DFT results

Y4S3O4 (space group Amm2), F substituting for O (site 2 of 3), 1 in 12 by DFT (LDA) (remark: doubtful: it includes the strain energy of another functional's geometry) -> energy of substitution 0.5 eV
La₂YCu₃O₆ (space group C2/m) by DFT-PBEsol -> cell parameter a 15.58 Å, b-axis length 3.711 Å, c 7.055 Å, density 5.383 g/cm^3, mean NN distance 1.936 Å, angle between the a and c axes of the conventional cell 98.86 degrees
Ge₅Si₂C (space group Cmm2), neutral Ge-on-C antisite, relative to the pure elements, supercell of 32 atoms by MACE-MPA-0 (machine-learned potential) -> energy of formation -1.1 eV
ZrMoSi(100) surface (space group Pnma), 13.9 Å thick by DFT-r2SCAN -> surface formation energy 3.0 J/m^2
Mg₂Cd₂SeTe₃ (space group C2), neutral Mg vacancy (next to 1 Se and 3 Te), 32 atoms per supercell by r2SCAN+D4 (remark: doubtful: the moment doesn't fit the electron count, so bands are partly filled on this k-mesh) -> total spin moment m_s of the cell 1.742 Bohr magnetons, largest atomic spin magnetic moment 0.307 Bohr magnetons
LaPdAuGe₂, thin film exposing the (100) face, thickness ≈ 9 Å, indices referred to the ordered cell by DFT-HSE06 -> vacuum work function 4.1 eV
BaZn₅ (space group Cmcm), Ba-site La, 1-in-4 replacement by AM05 (remark: doubtful: it includes the strain energy of another functional's geometry) -> energy of substitution -0.4 eV
Ta₂NbCN₂ (space group P3m1), N-site P (next to 6 Ta), 1-in-8 replacement by MS-PBEl -> electronic density of states near the Fermi level (within about 0.4 eV) 0.417 states/eV per atom
Ta₃Ir₅ (space group Cmmm) by DFT-r2SCAN -> cell parameter a 7.728 Å, b-axis length 8.063 Å, c 3.965 Å
Sc4SbP2S (space group Cmmm) by DFT-HSE06 -> isotropic aggregate V_P 6.603 km s⁻¹, speed of sound (shear waves, polycrystal) 3.927 km s⁻¹, elastic Debye temperature θ_D 477.9 K
Cu10In5B5Se19Br (space group P1) by DFT (LDA) (remark: doubtful) -> largest atomic spin magnetic moment 0.100 Bohr magnetons
Rb₂LiCoCl₆ (space group P3̄m1) by DFT-HSE06 -> atomic volume 26 A^3/atom
Rh₅PtAl₆ (space group C2/m), Al-site Pb (next to 6 Al, 2 Pt and 6 Rh), 1-in-18 replacement by DFT-r2SCAN -> energy of substitution 3.9 eV
V₅BGe₃ (space group P6₃/mcm), Ge-site Pb, 8.33% Pb doping by DFT-HSE06 -> electronic density of states near the Fermi level (within about 0.4 eV) 0.485 states/eV per atom
Ag₃ZnAl₆(101̄0) surface (space group P3̄m1), 10.2 Å thick by DFT-PBEsol -> surface formation energy 0.9 J/m^2
TaRhNi4 (space group F-43m), neutral Ta vacancy, 24-atom cell by DFT (LDA) -> electronic density of states near the Fermi level (within about 0.4 eV) 1.455 states/eV per atom, total spin moment m_s of the cell 0.001 Bohr magnetons, largest atomic spin magnetic moment 0.000 Bohr magnetons